Computed values

DFT-r2SCAN run on V8Cr2Ir intermetallic in C2/m finished: average Bader volume of V = 11.5 Å^3, average Bader volume of Cr = 13.7 Å^3, average Bader volume of Ir = 22.0 Å^3
DFT-r2SCAN run on Sc8P3OS3 in R-3m finished: average Bader volume of Sc = 12.2 Å^3, average Bader volume of P = 27.9 Å^3, average Bader volume of O = 14.7 Å^3, average Bader volume of S = 25.9 Å^3
DFT-r2SCAN run on manganese nickel palladium nitride (MnNi2PdN) in P4/mmm finished: average Bader volume of Mn = 9.6 Å^3, average Bader volume of Ni = 10.4 Å^3, average Bader volume of Pd = 17.6 Å^3, average Bader volume of N = 8.3 Å^3
DFT-r2SCAN run on Rh8Pt intermetallic in I4/mmm finished: average Bader volume of Rh = 13.7 Å^3, average Bader volume of Pt = 15.8 Å^3